DFT results

DFT (PBE) run on In4AlP3As2 (R3m, rhombohedral) (remark: doubtful: it includes the strain energy of another functional's geometry) finished: formation enthalpy = -0.27 eV per atom
DFT (r2SCAN) run on InSn4 intermetallic (Ccce, orthorhombic) (remark: doubtful: it includes the strain energy of another functional's geometry) finished: formation enthalpy = 0.17 eV per atom
DFT (LDA) run on Cs6YSc2As3Se3 (P-62m) (remark: doubtful: it includes the strain energy of another functional's geometry) finished: formation enthalpy = -0.66 eV per atom
SevenNet-l3i5 (machine-learned potential) run on Zn2Ge2AsP3 (C2) finished: formation enthalpy = -0.21 eV per atom
MACE-MPA-0 (machine-learned potential) run on Ta2NbMoCo12 (Imm2) finished: formation enthalpy = -0.16 eV per atom
PBE+D3(BJ) run on ordered GaTe0.5Se0.5 (R-3m, rhombohedral) (remark: doubtful: it includes the strain energy of another functional's geometry) finished: formation enthalpy = -0.33 eV per atom
WC run on zinc cadmium nickel oxide ZnCdNi4O8 (F-43m, cubic) (remark: doubtful: it includes the strain energy of another functional's geometry) finished: formation enthalpy = -1.01 eV per atom
PBEsol+D3(BJ) run on luzonite Al0.25Ga0.75As finished: formation enthalpy = -0.31 eV per atom
DFT (PBEsol) run on BaSrTiMnO6 (Pmmm) finished: formation enthalpy = -2.79 eV per atom
DFT (PBE) run on sodium lithium aluminum oxide NaLiAl2O4 (C2/m, monoclinic) (remark: doubtful: it includes the strain energy of another functional's geometry) finished: formation enthalpy = -2.61 eV per atom
PET-OMat-S (machine-learned potential) run on HfSn2TeS4Se, sheet finished: formation enthalpy = -0.66 eV per atom
DFT (PBEsol) run on ordered NiGe0.25Si0.75 (Pm, monoclinic) finished: formation enthalpy = -0.53 eV per atom
DFT (PBEsol) run on ZrSe3, sheet finished: formation enthalpy = -1.08 eV per atom
DFT (LDA) run on SiO2 (I-4) (remark: doubtful: it includes the strain energy of another functional's geometry) finished: formation enthalpy = -3.13 eV per atom; vs lab value: SiO2 (amorphous, vitreous): formation enthalpy -903.49 kJ/mol, or -3.1213 eV/atom (298 K)
revPBE+D3(BJ) run on InGaSe2 (P-3m1), sheet, 1 layer (remark: doubtful: it includes the strain energy of another functional's geometry) finished: formation enthalpy = -0.39 eV per atom
DFT (PBEsol) run on Sn2SiGeO8 (Immm, orthorhombic) finished: formation enthalpy = -1.89 eV per atom
PET-OMat-S+D3(BJ) (machine-learned potential) run on Hf3SSe5 (Cm, monoclinic), sheet, 1 monolayer finished: formation enthalpy = -1.30 eV per atom
DFT (LDA) run on LaTaO4 (P2/c) finished: formation enthalpy = -3.59 eV per atom
MACE-MPA-0 (machine-learned potential) run on platinum ruthenium nickel silicide PtRu3Ni2Si3 (Amm2, orthorhombic) finished: formation enthalpy = -0.50 eV per atom
DFT (r2SCAN) run on CaSnO3 (R-3) finished: formation enthalpy = -2.52 eV per atom
rev-vdW-DF2 run on BiSbSeTe2 (R3m, rhombohedral) finished: formation enthalpy = -0.24 eV per atom
PBE+D3(BJ) run on InGaSSe (R3m, rhombohedral) finished: formation enthalpy = -0.55 eV per atom
DFT (PBEsol) run on Co3AlFe2 (P-3m1) finished: formation enthalpy = -0.24 eV per atom
PBE+D3(BJ) run on tantalum tungsten selenide TaWSe4 (C2/m, monoclinic), sheet, 1 monolayer finished: formation enthalpy = -0.55 eV per atom
DFT (PBE) run on YSc5N6 (C2/m) finished: formation enthalpy = -1.84 eV per atom
DFT (PBE) run on vacancy-ordered double perovskite Cs2SnCl6 (Fm-3m) finished: formation enthalpy = -1.56 eV per atom
DFT (LDA) run on tungsten selenide WSe3 (P4/ncc, tetragonal) (remark: doubtful: it includes the strain energy of another functional's geometry) finished: formation enthalpy = -0.03 eV per atom
DFT (LDA) run on Al12Sb3PAs8 (Cm, monoclinic) (remark: doubtful: it includes the strain energy of another functional's geometry) finished: formation enthalpy = -0.40 eV per atom
DFT (LDA) run on BiSbS3 (R3m, rhombohedral), sheet, 1 monolayer finished: formation enthalpy = -0.35 eV per atom
DFT (LDA) run on yttrium indium aluminum nitride Y3InAlN5 (Imm2, orthorhombic) (remark: doubtful: it includes the strain energy of another functional's geometry) finished: formation enthalpy = -1.61 eV per atom
DFT (PBE) run on ordered Hf0.5Ti0.5Te5 (Amm2, orthorhombic) (remark: doubtful: it includes the strain energy of another functional's geometry) finished: formation enthalpy = -0.43 eV per atom
RPBE run on Mg2AuCd intermetallic (Fm-3m, cubic) (remark: doubtful: it includes the strain energy of another functional's geometry) finished: formation enthalpy = -0.32 eV per atom